rev-vdW-DF2 predicts that the elementary step cyclo[CH2CH2CH2CH2CH2CH]* → cyclo[CH2CH2CH2CH2CHCH]* + H* on the Ru(10-15) surface (remark: not checked against measurements) has a ΔE_rxn (species adsorbed separately) of -0.59 eV.

rev-vdW-DF2 gives CH2C(O)CHC(C)O(a) → CHC(O)CHC(C)O(a) + H(a) on the Mo(111) facet (remark: not checked against measurements) a ΔE_rxn (species adsorbed separately) of 0.12 eV.